Calculated properties

Formula & System & Method & Remark & 0 K thermochemical limit for the reaction [eV] \\
\hline
gas-phase dissociative attachment (e + Ti(NH$_{2}$)$_{3}$ → NH$_{2}$ + Ti(NH$_{2}$)$_{2}$⁻) & - & B2GP-PLYP-D3(BJ)//ωB97X-D3(BJ) & not checked against measurements; spin-contaminated & 3.79 \\
gas-phase EI fragmentation GaH$_{2}$I + e⁻ → [GaH$_{2}$]⁺ + I + 2e⁻ & - & r2SCAN-D4//ωB97X-D3(BJ) & not checked against measurements & 10.44 \\
the gas-phase ion-pair formation e⁻ + Zn(SH) → Zn⁺ + SH⁻ + e⁻ & - & CCSD(T)//ωB97X-D3(BJ) & not checked against measurements & 8.34 \\
gas-phase dissociative ionization e⁻ + Se(SMe)2 → Se(SMe) + SMe⁺ + 2 e⁻ & - & ωB97M-V//ωB97X-D3(BJ) & not checked against measurements & 11.29 \\
gas-phase dissociative ionization e⁻ + SiH2Et → SiH2⁺ + C2H5 + 2 e⁻ & - & B2GP-PLYP-D3(BJ)//ωB97X-D3(BJ) & not checked against measurements & 11.52 \\
the gas-phase dissociative ionization e⁻ + HiPr-fmd → CH3CHNCHNHCH(CH3)2 + CH3⁺ + 2 e⁻ & parent molecule: N,N'-diisopropylformamidine & ωB97M-V//ωB97X-D3(BJ) & - & 13.00 \\
F⁺ fragment ion production via e⁻ + BF(NH$_{2}$) → B(NH$_{2}$) + F⁺ + 2e⁻ in the gas phase & - & CCSD(T)//ωB97X-D3(BJ) & not checked against measurements & 22.79 \\
dissociative attachment of a free electron to GeH$_{3}$(CF$_{3}$) (gas phase, products GeH$_{2}$(CF$_{3}$)⁻ and H) & - & r2SCAN-D4//ωB97X-D3(BJ) & not checked against measurements & 1.14 \\
formation of rearranged BH$_{2}$(AsH$_{3}$)⁻ and neutral H by DEA to BH$_{3}$(AsH$_{3}$) in the gas phase & - & CCSD(T)//ωB97X-D3(BJ) & not checked against measurements & 0.55 \\
formation of the AsH$_{2}$⁺/SH⁻ ion pair in electron collisions with free AsH$_{2}$(SH) molecules & - & r2SCAN-D4//ωB97X-D3(BJ) & not checked against measurements & 9.96 \\
gas-phase dissociative electron attachment e⁻ + Te(NHMe)2 → Te(NHMe) + NHMe⁻ & - & r2SCAN-D4//ωB97X-D3(BJ) & not checked against measurements & 1.54 \\
the gas-phase ion-pair formation e⁻ + TaCl4I → TaCl4⁺ + I⁻ + e⁻ & - & r2SCAN-D4//ωB97X-D3(BJ) & not checked against measurements & 6.29 \\
gas-phase ion-pair formation e⁻ + BMe2(OH) → BMe(OH)⁺ + CH3⁻ + e⁻ & - & r2SCAN-D4//ωB97X-D3(BJ) & not checked against measurements & 10.50 \\
gas-phase dissociative electron attachment e⁻ + WF5(OSiMe3) → WF4(OSiMe3) + F⁻ & - & B2GP-PLYP-D3(BJ)//ωB97X-D3(BJ) & not checked against measurements & 1.70 \\
the gas-phase dissociative ionization e⁻ + HONO → NO + OH⁺ + 2 e⁻ & parent molecule: nitrous acid & CCSD(T)//ωB97X-D3(BJ) & - & 14.93 \\
the gas-phase dissociative electron attachment e⁻ + CF3SH → CF3S⁻ + H & parent molecule: trifluoromethanethiol & ωB97M-V//ωB97X-D3(BJ) & not checked against measurements & 0.53 \\
gas-phase DEA reaction CF$_{3}$OH + e⁻ → CF$_{3}$O + H⁻ & parent molecule: trifluoromethanol & ωB97M-V//ωB97X-D3(BJ) & not checked against measurements & 4.24 \\
gas-phase dissociative electron attachment e⁻ + HfCl3(OEt) → HfCl3 + OEt⁻ & - & B2GP-PLYP-D3(BJ)//ωB97X-D3(BJ) & not checked against measurements & 3.89 \\
the gas-phase ion-pair formation e⁻ + WHF2 → WHF⁺ + F⁻ + e⁻ & - & ωB97M-V//ωB97X-D3(BJ) & not checked against measurements; a ground state's spin is unsure & 10.82 \\
the gas-phase dissociative electron attachment e⁻ + BHMe2 → BHMe + CH3⁻ & - & ωB97M-V//ωB97X-D3(BJ) & not checked against measurements & 4.47 \\
gas-phase electron-impact dissociative ionization e + (SiF$_{3}$)$_{2}$O → SiF$_{3}$O⁺ + SiF$_{3}$ + 2e & parent molecule: hexafluorodisiloxane & B2GP-PLYP-D3(BJ)//ωB97X-D3(BJ) & not checked against measurements & 19.05 \\
gas-phase electron-impact dissociative ionization MoCl$_{4}$(NH$_{2}$) + e⁻ → NH$_{2}$⁺ + MoCl$_{4}$ + 2e⁻ & - & r2SCAN-D4//ωB97X-D3(BJ) & not checked against measurements & 13.29 \\
gas-phase dissociative electron attachment e⁻ + BH(OEt) → BH⁻ + OEt & - & r2SCAN-D4//ωB97X-D3(BJ) & not checked against measurements; a structure keeps a stray imaginary mode & 4.84 \\
the gas-phase dissociative ionization e⁻ + Ir(CO)(PMe3) → Ir(PMe3)⁺ + CO + 2 e⁻ & - & ωB97M-V//ωB97X-D3(BJ) & not checked against measurements & 8.78 \\
the gas-phase dissociative ionization e⁻ + NiHF → NiH⁺ + F + 2 e⁻ & - & PBE0-D3(BJ)//ωB97X-D3(BJ) & not checked against measurements & 12.77 \\
the gas-phase dissociative ionization e⁻ + GeHFCl → GeFCl⁺ + H + 2 e⁻ & - & CCSD(T)//ωB97X-D3(BJ) & not checked against measurements & 11.92 \\
gas-phase dissociative electron attachment e⁻ + TMDSO → CH3SiH(O)CH3⁻ + SiHMe2 & parent molecule: 1,1,3,3-tetramethyldisiloxane & CCSD(T)//ωB97X-D3(BJ) & not checked against measurements & 2.73 \\
O⁺ fragment ion production via e⁻ + RhOCl → RhCl + O⁺ + 2e⁻ in the gas phase & - & ωB97M-V//ωB97X-D3(BJ) & not checked against measurements & 17.32 \\
H⁺ fragment ion production via e⁻ + MoH$_{2}$F$_{4}$ → MoHF$_{4}$ + H⁺ + 2e⁻ in the gas phase & - & PBE0-D3(BJ)//ωB97X-D3(BJ) & not checked against measurements & 15.12 \\
negative-ion formation pathway Si(NCO) + e⁻ → NCO⁻ + Si in the gas phase & - & PBE0-D3(BJ)//ωB97X-D3(BJ) & not checked against measurements & 1.29 \\
gas-phase dissociative ionization e⁻ + BH3(PMe3) → BH2(PMe3) + H⁺ + 2 e⁻ & - & r2SCAN-D4//ωB97X-D3(BJ) & not checked against measurements & 17.35 \\
gas-phase ion-pair formation e⁻ + SnMe3 → SnMe2⁺ + CH3⁻ + e⁻ & - & B2GP-PLYP-D3(BJ)//ωB97X-D3(BJ) & not checked against measurements & 9.29 \\